First-principles data

reaction Ni(CO)4* → Ni(CO)3* + CO* on Ni-terminated δ-Ni2Si(100) (axes b < a < c) precovered with 4.8 I per nm², slab cell with a surface area of 1.05 nm²; RPBE//rev-vdW-DF2 (remark: the saddle has no imaginary mode on a rigid slab; the layer rearranges into a higher form than its reference, and a lower one may exist); TS energy vs. gas-phase reactant: 0.35 eV
a single C adatom on bare CoSi2(111), ending in a Si-Co-Si trilayer; r2SCAN+rVV10 (remark: not checked against measurements); adsorption energy referenced to the isolated gas-phase atom (negative if bound): -6.172 eV
hexagonal lanthanum sesquioxide [#164], nearest-neighbor Zr_La–H_i pair, charge +1, spin 1/2, about C1 symmetry, nucleus: La with 7 O at 2.33 to 2.87 Å and 1 H at 2.69 Å, 2.69 Å from the atom with the most spin; PBEsol on HSE06 geometries (remark: hardly checked against measurements for such a metal; this charge is never the stable one; the isotropic part lacks core polarization); isotropic hyperfine constant a_iso of ¹³⁹La: 37.0 MHz; anisotropic ¹³⁹La hyperfine coupling constant b (A∥ = a + 2b): 7.40 MHz
Sc_Hf point defect close to the interface of amorphous HfO2 on amorphous InGaZn4O7, a-HfO2 side, 0.7 Å from interface 1, site with 5 O nearest neighbors; DFT-HSE06 (remark: one site in one model; a metastable level; this method missed its lab check; includes rebonding); mass-weighted structural difference between the equilibrium geometries in charge states 0 and -1: 9.2 amu^½ Å